DFT results

Q: What does SCAN give for cubic Pb₃Y (space group Pm3̄m, #221) (at the lattice parameters of CaPb₃) (remark: doubtful: the k-mesh, or the interpolation on it, may be too coarse)?
A: The density of states within about 0.2 eV of the Fermi level is 0.483 states/eV per atom and the mean Fermi velocity is 6.649 10⁵ m/s.